Simulation summary

formula & symmetry & theory & mean atomic volume [Å3/atom] \\
\hline
Hf1 Mn2 Ru2 Ti2 Zr1 & P-4m2 & MACE-MPA-0 (machine-learned potential) & 15.5 \\